Calculated properties

Within r2SCAN+SOC, a (112̄0) slab of CaYCu₂Ge₂ in P3̄m1, No. 164 (film 6.3 angstroms in thickness) (remark: doubtful: it includes the strain energy of another functional's geometry) is found to have a surface energy of 1.44 J/m².
LaHS₂ in P2₁/m, No. 11 was studied in GAM (remark: doubtful: the cell is unstable against strain in DFT), where its bulk modulus equals 41 GPa.
A neutral vacant C site (site 1 of 2) in Ti₃VC₃ in Cmcm, No. 63 (28-atom simulation cell) was studied in optB88-vdW (remark: doubtful: the average over energy may be far from the value at the Fermi level itself, and can even change the other way), where its density of states within about 0.4 eV of the Fermi level equals 0.529 states/eV per atom.
Within WC, a (110) film of ScRu₂Bi (thickness ≈ 9 Å) (remark: doubtful) is found to have a density of states within about 0.2 eV of the Fermi level of 0.740 states/eV per atom.
A neutral Hf interstitial in Hf₂ZrTiO₈ in P4̄2m, No. 111 (24-atom simulation cell) was studied in r²SCAN, where its largest shift of a host atom equals 2.423 Å.
A neutral vacant Ga site (10-fold site) in Mg₃Ag₂Ga₄Al₂ in P3̄m1, No. 164 (44-atom simulation cell, with respect to the elemental phases) was studied in HSE06 (remark: doubtful: it includes the strain energy of another functional's geometry), where its formation energy equals -0.06 eV.
Within HSE06, the (100) surface of SrNi2Ga2 in I4/mmm (12.4 Å film) is found to have a calculated band gap of 0.00 eV.
Within HSE06, a (110) slab of Nb₃Au in P4/mmm, No. 123 (film 11.9 angstroms in thickness) is found to have a density of states within about 0.2 eV of the Fermi level of 0.651 states/eV per atom.
A (010) slab of YbTaO₄ in P2/c, No. 13 (film 16.0 angstroms in thickness) was studied in PBEsol (remark: 4f levels left out), where its ionization energy equals 7.79 eV.
CdMg₂Zn₂O₅ in C2, No. 5 was studied in r²SCAN, where its calculated band gap equals 1.76 eV.
The (101) surface of Ni3InAl2 in P4/mmm (11.1 Å film) was studied in r²SCAN, where its density of states within about 0.2 eV of the Fermi level equals 0.488 states/eV per atom.
A (010) slab of Sc₅GaN₆ in C2/m, No. 12 (film 14.1 angstroms in thickness) was studied in HSEsol, where its ionization energy equals 3.94 eV.
Within HSE06, a (100) slab of MoNi₈ in I4/mmm, No. 139 (film 11.2 angstroms in thickness) (remark: doubtful: the cells may be in different spin or electronic states, so their differences needn't come from the stated change) is found to have a work function of 4.79 eV.
Within HISS, CaNi2P4 in Fddd is found to have a density of states within about 0.4 eV of the Fermi level of 0.234 states/eV per atom.
Within TM, Rh substituting for Ga (site 1 of 2) in GaSe in P-6m2 (1 in 16) (remark: doubtful: it includes the strain energy of another functional's geometry) is found to have a substitution energy of 2.16 eV.
Within MS-PBEl, a (100) slab of AgPSe in Pnma, No. 62 (film 6.1 angstroms in thickness) is found to have a density of states within about 0.2 eV of the Fermi level of 0.163 states/eV per atom.
Within PET-MAD-S 1.6 (machine-learned potential), Zn₆Se₄TeS in C222, No. 21 is found to have a formation energy of -0.83 eV per atom.
A sheet of MnNi₂S₆ in C2/m, No. 12 (2 layers thick) was studied in HISS, where its ionization energy equals 6.19 eV.
Within PBEsol, Ta3Mn in Pm-3n is found to have a density of states within about 0.4 eV of the Fermi level of 1.061 states/eV per atom.
The (010) surface of Ru4Ni in Immm (3.7 Å film) was studied in HSE06, where its calculated band gap equals 0.00 eV.
Within vdW-DF2, a (010) slab of ZrPt₆Zn₅ in Cmmm, No. 65 (film 6.0 angstroms in thickness) is found to have a work function of 5.03 eV.
Pd₇SiAl₈ in Cmmm, No. 65 (intermediate pair configuration) was studied in PET-MAD-S 1.6 (machine-learned potential), where its interaction energy of the pair (negative for attraction) equals 0.356 eV.
A (100) slab of BaAl₂Te₄ in P4/nbm, No. 125 (film 8.4 angstroms in thickness) was studied in BEEF-vdW (remark: doubtful: it includes the strain energy of another functional's geometry), where its surface energy equals 0.23 J/m².
Ca4Zn2N2BiSb in Pm was studied in MACE-MPA-0 (machine-learned potential), where its transverse speed of sound in a polycrystal equals 1.978 km/s and its elastic Debye temperature equals 234.3 K.
Within rVV10, a sheet of HfPt₃Se₈ in C2/m, No. 12 (2 layers thick) is found to have a cleavage energy of 0.38 J/m².
A (100) slab of ScGeSe in P4/nmm, No. 129 (film 9.2 angstroms in thickness) was studied in PBEsol, where its surface energy equals 1.22 J/m².
The (10-10) surface of TaIrCo in P63/mmc (7.3 Å film) was studied in HISS+SOC, where its density of states within about 0.2 eV of the Fermi level equals 0.173 states/eV per atom.
Neutral Ta on the Nb site (site 3 of 3) in ordered Ta₀.₅Nb₁.₅O₅ in P1, No. 1 (28-atom simulation cell, with respect to the elemental phases) was studied in MACE-MPA-0+D3(BJ) (machine-learned potential), where its formation energy equals -1.10 eV.
Within HISS, a (110) film of Fe₂Ge (approx. thickness 11 Å, Co instead of the outermost Fe) is found to have a work function of 4.51 eV.
Within LDA, the (100) surface of Ca2CdBi2 in Cmc21 (7.1 Å film) (remark: doubtful: it includes the strain energy of another functional's geometry) is found to have a surface energy of 0.85 J/m².
A neutral vacant Al site (site 1 of 5) in Mo₂CoAl₉ in P1, No. 1 (36-atom simulation cell) was studied in SCAN+rVV10, where its density of states within about 0.4 eV of the Fermi level equals 0.479 states/eV per atom.
A neutral vacant S site in Ti₂S₃ in P3̄1c, No. 163 (40-atom simulation cell) was studied in PBEsol, where its density of states within about 0.4 eV of the Fermi level equals 0.644 states/eV per atom.